Simulation summary

gaseous Li(OAc)⁻ (doublet, anion of: (acetato)lithium) was studied in ωB97X-D3(BJ) (remark: more diffuse functions might bind the anion more), where its Hirshfeld charge q(Li) equals -0.34 e, its Hirshfeld charge on the acetato ligand equals -0.66 e, its Hirshfeld ρ_s(Li) equals 0.96 and its Hirshfeld spin population on the acetato ligand equals 0.03.